First-principles data

1. CdZn₂As₂ [R3̄m, rhombohedral]: rVV10 average volume per atom 22 A^3/atom